First-principles data

| Formula | Symmetry | Theory | Atomic volume [Å³/atom] |
|---|---|---|---|
| MnNiSi | Pnma | r2SCAN | 12.0 |